DFT results

At the HLE16 level, orthorhombic CsRbS₂ in No. 44 shows a mean electronic relative permittivity of 2.363 and a long-wavelength refractive index (mean over directions) of 1.537. At the DFT-PBEsol level, tetragonal SrCaO₂ in No. 141 shows a mean electronic relative permittivity of 3.877, a long-wavelength refractive index (mean over directions) of 1.969 and a birefringence (extraordinary less ordinary index) of 0.001. According to r2SCAN+D4, monoclinic Al₅Ga₃P₄As₄ in No. 8 (remark: doubtful) has a mean electronic relative permittivity of 11.17 and a long-wavelength refractive index (mean over directions) of 3.342. At the DFT (LDA) level, trigonal Pb₂GeBr₆ in No. 162 shows a mean electronic relative permittivity of 5.282 and a long-wavelength refractive index (mean over directions) of 2.298. At the AM05 level, rhombohedral Cs₂Sn₂O₃ in No. 166 (remark: doubtful) shows a mean electronic relative permittivity of 4.883 and a long-wavelength refractive index (mean over directions) of 2.210. According to DFT-PBEsol, orthorhombic Cs₂K₄IBr₅ in No. 65 has a mean electronic relative permittivity of 2.654 and a long-wavelength refractive index (mean over directions) of 1.629. At the DFT-PBEsol level, monoclinic Y₃In₃SeS₅ in No. 8 (remark: doubtful) shows a mean electronic relative permittivity of 9.762 and a long-wavelength refractive index (mean over directions) of 3.124. At the DFT-PBEsol level, monoclinic RbAgAu₂Se₂ in No. 12 shows a mean electronic relative permittivity of 6.728 and a long-wavelength refractive index (mean over directions) of 2.594. According to DFT (r2SCAN), Al4SbP3 in P-43m (remark: doubtful) has a mean electronic relative permittivity of 8.128 and a long-wavelength refractive index (mean over directions) of 2.851. At the DFT-PBEsol level, monoclinic Y₇ScO₁₂ in No. 6 shows a mean electronic relative permittivity of 4.943 and a long-wavelength refractive index (mean over directions) of 2.223. At the DFT-PBEsol level, tetragonal CdZn₄S₃Se₂ in No. 119 (remark: doubtful) shows a mean electronic relative permittivity of 6.769 and a long-wavelength refractive index (mean over directions) of 2.602. According to DFT (LDA), B2NP in P-4m2 (remark: doubtful) has a mean electronic relative permittivity of 8.098 and a long-wavelength refractive index (mean over directions) of 2.846.